Simulation summary

At the r2SCAN on HSE06 geometries level, zinc replacing indium in c-In2O3 (charge +1, spin 1, on the In site with 6 O at a mean 2.19 Å, about C2 symmetry, nucleus: In with 6 O at 2.14 to 2.21 Å, 2.16 Å from the atom with the most spin, mean of 2 alike) (remark: a lower, rearranged state exists; the isotropic part lacks core polarization) shows an isotropic ¹¹⁵In hyperfine coupling a of -68.4 MHz and an axial ¹¹⁵In hyperfine coupling b (A∥ = a + 2b) of -1.72 MHz.
At the r2SCAN on HSE06 geometries level, In on Si's site next to interstitial C in diamond cubic Si (space group Fd-3m) (charge 0, spin 1/2, about Cs symmetry, nucleus: In with 5 Si at 2.54 to 3.02 Å, part of the defect, 3.92 Å from the atom with the most spin) (remark: sensitive to the k-mesh; rough, as it's sensitive to the k-mesh; the isotropic part lacks core polarization; in a test radical the isotropic part was over 25% off the all-electron value) shows an isotropic ¹¹⁵In hyperfine coupling a of -3.39 MHz and an axial ¹¹⁵In hyperfine coupling b (A∥ = a + 2b) of 0.60 MHz.
According to r2SCAN on HSE06 geometries, tungsten replacing indium adjacent to an indium vacancy defect in InGaZnO4 (space group P2/m, monoclinic) (Ga and Zn ordered in rows, charge +1, spin 1/2, on the In site with 6 O at a mean 2.19 Å and the In site with 6 O at a mean 2.19 Å, about C1 symmetry, nucleus: In with 6 O at 2.12 to 2.25 Å, 2.22 Å from the atom with the most spin) (remark: the isotropic part lacks core polarization) has an isotropic ¹¹⁵In hyperfine coupling a of -85.5 MHz and an axial ¹¹⁵In hyperfine coupling b (A∥ = a + 2b) of -2.53 MHz.
According to r2SCAN on HSE06 geometries, a vacancy of In next to a vacancy of P in zinc-blende InP (space group F-43m) (charge +1, spin 1/2, about Cs symmetry, nucleus: In with 4 P at 2.56 Å, 4.8 Å from the atom with the most spin) (remark: the isotropic part lacks core polarization; in a test radical the isotropic part was over 25% off the all-electron value) has an isotropic ¹¹⁵In hyperfine coupling a of -16.1 MHz and an axial ¹¹⁵In hyperfine coupling b (A∥ = a + 2b) of -0.55 MHz.